formula & space group & case & method & atomic volume [A^3/atom] \\
\hline
TaMoSe$_2$Te$_2$ & P3m1, #156 & biaxial ε$_∥$ = +0.8%, (0001) plane & rev-vdW-DF2 & 24.0 \\